DFT results

RPBE run on NiAl (CsCl prototype), Σ3 (112)[1-10] symmetric tilt grain boundary, Zr on Ni site, A = 0.80 nm² per solute (remark: not checked against measurements) finished: lowest segregation energy, referenced to a substitutional site in bulk NiAl (negative values favour segregation) = -0.85 eV